Simulation summary

formula & symmetry & case & functional & mean outward displacement of first-shell atoms from the defect site [Å] & maximum change in position of a host atom [Å] \\
\hline
PuNTe & P4/nmm & neutral Va$_{Pu}$ center, 24-atom supercell & rVV10 & 0.201 & 0.234 \\